SOGGA gives Ni3 Se4 Te2(110) [C2/m] (7.2 Å film) a work function Φ of 5.1 eV.